First-principles data

crystal & symmetry & case & method & remark & result \\
\hline
Al2SiO5/GaN(0001) & - & Ga atom (bonded to 3 N at 1.87 to 1.89 Å; 0.0 Å from the defect's centre; 1.2 Å into the GaN from the interface at the Ga face (0001) of GaN) at a Ga dangling bond (backed by three N) (charge +1; 1.2 Å into the GaN from the interface at the Ga face (0001) of GaN) in a stack & PBEsol ΔSCF on HSE06 geometries & atoms' shifts narrowly missed their lab check; one small model of the interface & Ga 2p XPS chemical shift relative to the average binding energy inside defect-free GaN 1.38 eV; Ga 2p core-level shift in the initial-state approximation, relative to the average for atoms inside the GaN in the absence of the defect 1.38 eV; final-state shift ΔE_fin(Ga 2p) relative to the defect-free GaN interior mean 0.00 eV \\
α-cristobalite SiO2(101) with a single-silanol surface concentration of 4.9 × 10¹⁴ cm⁻² & - & reaction O-SiH2(NEt2)* + H2O → O-SiH(NEt2)(OH)* + H2 (co-reactant's ligand exchange; following O-H* + SiH2(NEt2)2 → O-SiH2(NEt2)* + HNEt2; the grafted Si is bonded to one O of the surface), cell area 1.63 nm² & r²SCAN+rVV10 & - & saddle-point imaginary-mode frequency (lower bound) 1026 1/cm \\
zincblende AlAs & F-43m & complex of a substitutional germanium impurity at the aluminum site and an aluminum-site vacancy (GeAl–VAl), in the lowest-energy configuration along its migration path & DFT (PBEsol) & not checked against measurements & charge-state -2 relaxation volume, Fermi level pinned to the valence band edge -16.8 Å^3; relaxation volume in charge state -2 with the Fermi level at the conduction band minimum -9.4 Å^3 \\
low-density amorphous structure of InGaZnO4 at 5.24 grams per cubic centimetre & - & O atom (of those within 4 Å) whose 1s level changes most at an O vacancy (charge +2) & r²SCAN with a full core hole & such values missed their lab check; a learned potential made the glass; some sites aren't minima in HSE06; most sites include a lasting rearrangement of the glass & O K-edge XANES centroid energy (max. of 35 sites, range 528–548 eV, broadening 1 eV, calibrated to the expt. ZnO peak) 539.06 eV; 1σ of the O K-edge XANES centroid (N = 35 sites) 0.28 eV; centroid of the O K-edge X-ray absorption spectrum from 528 to 548 eV, broadened by 1 eV, aligned to the experimental peak of ZnO and averaged over the 3 O sites coordinated by 1 Ga and 2 Zn 538.64 eV; centroid of the O K-edge X-ray absorption spectrum from 528 to 548 eV, broadened by 1 eV, aligned to the experimental peak of ZnO and averaged over the 3 O sites coordinated by 2 In and 1 Ga 538.31 eV; center of gravity of the O K-edge absorption from 528 to 548 eV (mean of the 3 sites coordinated to 2 In, 1 Ga and 1 Zn, with 1 eV broadening, energy scale calibrated to the measured ZnO peak) 538.37 eV; centroid of the O K-edge X-ray absorption spectrum from 528 to 548 eV, broadened by 1 eV, aligned to the experimental peak of ZnO and averaged over the 4 O sites coordinated by 2 In and 1 Zn 538.29 eV \\